Calculated properties

compound & space group & case & functional & result \\
\hline
SnSeTe & P63mc, no. 186 & on the lattice of TiSeTe & rVV10 & lowest optical phonon at the zone centre (negative if imaginary) 11.77 cm⁻¹ \\
WAu3 & Pmmm & - & SG4 & volume 16.5 Å³ per atom \\